Calculated properties

Calculations on AgCuHgSnS4 (I-4, No. 82) (biaxially strained by +0.5% in the (100) plane) with B3LYP yield a theoretical bandgap energy of 1.02 eV.
With TM, we obtain for Pt2CuLi (Pmmm) a theoretical bandgap energy of 0.00 eV.
With TM, we obtain for Pt4S2Se5Te (P3m1, No. 156) (biaxially strained by +1.5% in the (0001) plane) a theoretical bandgap energy of 0.00 eV.
Calculations on MgCdZn2S4 (Cm, No. 8) (biaxially strained by +1.6% in the (001) plane) with HSE06 hybrid DFT yield a theoretical bandgap energy of 3.03 eV.
With GW (G₀W₀@r2SCAN), we obtain for BaGaPO (P3m1, No. 156) a theoretical bandgap energy of 2.66 eV.
With HSE06 hybrid DFT, we obtain for ScGaAl2N4 (P2/m, No. 10) (using the ScInAl2N4 cell parameters) a theoretical bandgap energy of 2.34 eV.
With HSE06 hybrid DFT, we obtain for ScTiW4 (F-43m, No. 216) a theoretical bandgap energy of 0.00 eV.
With CAM-B3LYP, we obtain for SnBrI3 (P21, No. 4) (at 2 GPa) a theoretical bandgap energy of 4.64 eV.
Calculations on MgCdSe2 (P21/m, No. 11) with evGW0@r2SCAN yield a theoretical bandgap energy of 2.17 eV.
Calculations on Ta3W2Ru (P3m1, No. 156) with MS0 yield a theoretical bandgap energy of 0.00 eV.
With PBEsol+U+SOC, we obtain for Hg4SSe2Te (P-4m2) (remark: doubtful: so small a gap may close between the k-points) a theoretical bandgap energy of 0.02 eV.
Calculations on Mg2CdZnO4 (I-42m, No. 121) (biaxially strained by +1.6% in the (001) plane) with TASK yield a theoretical bandgap energy of 2.91 eV.
Calculations on GeSiC2 (P-4m2, No. 115) with r2SCAN meta-GGA yield a theoretical bandgap energy of 1.80 eV.
Calculations on AlGa (Cm, No. 8) with HSE06 hybrid DFT yield a theoretical bandgap energy of 0.00 eV.
With HSE06 hybrid DFT, we obtain for SnGeO2 (P4/nmm) a theoretical bandgap energy of 1.25 eV.
With vdW-DF, we obtain for TiPtRhZn (I-4m2, No. 119) a theoretical bandgap energy of 0.00 eV.
With HSE06 hybrid DFT, we obtain for Li2Hg2PSb (R3m, No. 160) (uniaxial strain ε = -0.5% along [1-100]) a theoretical bandgap energy of 0.00 eV.
With r2SCAN meta-GGA, we obtain for Ta2W3 (R-3m, No. 166) a theoretical bandgap energy of 0.00 eV.
With vdW-DF-C09, we obtain for NaO3 (P21) (-0.5% uniaxial strain along [001]) a theoretical bandgap energy of 0.00 eV.
In the lab, MoTe2 (2H, P63/mmc) at ambient pressure shows a band gap of 1.0 eV (bulk, indirect). With HSE06 hybrid DFT, we obtain for 2H-MoTe2 (P63/mmc, No. 194) (at 3 GPa) a theoretical bandgap energy of 0.97 eV.
With revPBE0, we obtain for Sn5SeTe4 (C2/m, No. 12) a theoretical bandgap energy of 0.71 eV.
With SCAN+rVV10, we obtain for PtNiTe4 (C2/m, No. 12) a theoretical bandgap energy of 0.00 eV.
Calculations on RbAlF4 (P4/mmm) with DD-PBE0 yield a theoretical bandgap energy of 13.14 eV.
With DFT (PBEsol), we obtain for Ge3Si4C7 (R3m, No. 160) a theoretical bandgap energy of 1.72 eV.